Computed values

At the r2SCAN+rVV10 level, monoclinic Rb3Ac2US6 (space group No. 12) shows a net moment of 0.2 μB per atom.
According to r2SCAN+U, orthorhombic Ba2Ti2O5 (space group No. 47) has a field gradient Vzz (Ba) of -6.11 ×10²¹ V/m², a field gradient's asymmetry (Ba) of 0.08, a quadrupole coupling size (Ba) of 34.9 MHz and a highest NQR line (Ba) of 17.5 MHz.